[HSE06] cubic SrMgLaIn (F4̄3m): theoretical E_gap = 0.00 eV
[MVS] tetragonal Pd₂Au₂Bi (100) surface (P4/mbm), thickness t = 14.5 Å: DOS near EF (about ±0.2 eV) = 0.399 states/eV per atom
[r2SCAN] orthorhombic VPd (110) surface (Pnma), thickness t = 7.9 Å (remark: doubtful: the cells may be in different spin or electronic states, so their differences needn't come from the stated change): DOS near EF (about ±0.2 eV) = 1.065 states/eV per atom
[PBEsol+SOC] zinc-blende MgSe, Ti substituting for Mg, 1 out of 27: net spin magnetic moment per cell = 1.982 μB, maximum local spin moment = 1.493 μB, magnitude of the largest atomic orbital magnetic moment = 0.044 μB
[PBEsol] rhombohedral ordered Cd₀.₅Hg₀.₅S (112̄0) surface (R3m), thickness t = 8.3 Å: E_vac − E_VBM = 5.77 eV
[PBEsol] tetragonal NbPd₈ (100) surface (I4/mmm), thickness t = 12.4 Å: surface energy per unit area = 2.14 J m⁻²
[PBEsol] orthorhombic LaYSc₂O₆ (010) surface (Pmn2₁), thickness t = 11.5 Å: theoretical minimum vertical band gap = 3.656 eV
[r2SCAN] tetragonal Pd₄Au₃Sn (100) surface (I4/mmm), thickness t = 4.2 Å: theoretical E_gap = 0.00 eV
[optB88-vdW] TaMo3ReS10, W substituting for Mo (site 3 of 3) in a sheet, 1 in 6: conduction band minimum below the vacuum level = 4.79 eV
[r2SCAN] tetragonal MoRu₃Al₂ (P4/mmm), Zn substituting for Al, 1 out of 8: DOS near EF (about ±0.4 eV) = 0.633 states/eV per atom
[r2SCAN] orthorhombic In₃Ga₂ScN₆ (Pmm2): electron effective mass m* = 0.16 mₑ
[r2SCAN] orthorhombic K₂NaLi₃Ni₂O₄ (C222) (remark: doubtful: the average over energy may be far from the value at the Fermi level itself, and can even change the other way): DOS near EF (about ±0.4 eV) = 0.442 states/eV per atom
[HSE12s] hexagonal BaSi₄O₉ (P6̄c2), Mn substituting for Si (6-fold site), 1 out of 8: theoretical widest gap in the density of states around EF = 4.515 eV, theoretical HOMO-LUMO energy gap ΔEHL = 4.515 eV, net spin magnetic moment per cell = 3 μB, maximum local spin moment = 2.782 μB
[r2SCAN] CaTi2O4-type MgAl₂O₄, Hg substituting for Al, 1 out of 12: net spin magnetic moment per cell = 1 μB, maximum local spin moment = 0.240 μB
[HSE06] monoclinic In₄Se₃S₂ (C2/m), Ge substituting for In (next to 3 S and 3 Se), 1 out of 12: DOS near EF (about ±0.4 eV) = 0.167 states/eV per atom
[r2SCAN] tetragonal ordered Mg₃Ga₀.₅Al₀.₅ (P4/mmm), Pb substituting for Al, 1 out of 4: substitution energy E_sub = -0.38 eV
[AM05] trigonal PtCu₄Ga (101̄0) surface (P3̄m1), thickness t = 3.6 Å (remark: doubtful: it includes the strain energy of another functional's geometry): surface energy per unit area = 1.92 J m⁻²
[r2SCAN] La5Ga2 (C2/c), Si substituting for Ga, 1 in 8: mean distance between the dopant and its 10 nearest neighbours = 3.274 Å, change in average atomic volume = -0.479 %
[mBEEF] orthorhombic Sc₄ZrNi₂Bi (Fmmm), Sb substituting for Bi, 1 out of 4 (remark: doubtful: it includes the strain energy of another functional's geometry): substitution energy E_sub = -0.62 eV
[SevenNet-l3i5 (machine-learned potential)] BaSrAl4O8 (Imm2), neutral Li interstitial, 28-atom cell, from the pure elements: defect formation enthalpy ΔHf = 0.72 eV
[HSE06] triclinic Cd₂Hg₂STe₃ (P1), neutral Hg vacancy (next to 2 S and 2 Te), 32-atom cell, chemical potentials of the pure elements (remark: doubtful: it includes the strain energy of another functional's geometry): defect formation enthalpy ΔHf = 2.34 eV
[HSE06] rhombohedral CaHfO₃ (112̄0) surface (R3̄), thickness t = 5.5 Å: conduction band minimum below the vacuum level = 1.78 eV
[AM05] tetragonal ordered Ba₀.₅Ca₀.₅Te₂ (P4/nbm) (remark: doubtful: it includes the strain energy of another functional's geometry): ΔHf = -1.11 eV per atom
[r2SCAN] monoclinic Ti₅Hf₂C₂N₅ (C2/m), neutral Hf-on-Ti antisite (site 1 of 3), supercell of 42 atoms: DOS near EF (about ±0.4 eV) = 0.319 states/eV per atom